{"compound": "orthorhombic Y₂ZrO₅", "space_group": "Cmcm", "system": "pair: Y Zr", "method": "PET-MAD, in a cluster expansion on structures that the potential relaxed and DFT didn't", "E_ord (MLIP-CE) [meV per atom]": 15}